Computed values

| formula | symmetry | system | functional | remark | result |
|---|---|---|---|---|---|
| Cl_O in low-density a-InGaZnO4 (5.24 g/cm³) | - | at an O site originally bonded to Zn at 1.99 Å, Zn at 2.00 Å, In at 2.05 Å, In at 2.16 Å | DD-PBE0 | a learned potential made the glass; not checked against measurements; one site in one model; includes a lasting rearrangement of the glass | incorporation energy of ½Cl2 into the O vacancy (initial charge 0, final charge +1, Fermi energy at the CBM, negative if exothermic) -1.49 eV; incorporation energy of ½Cl2 into the O vacancy (initial charge +2, final charge +1, Fermi energy at the CBM, negative if exothermic) -3.05 eV |
| α-quartz silicon dioxide | P3221 | carbon interstitial defect (C_i), charge -2, C1 symmetry, atom: the defect's C, with 1 O and 2 Si as neighbours | RPBE at r²SCAN's lattice | - | Einstein frequency along the stiffest axis (all other atoms fixed) 992 1/cm |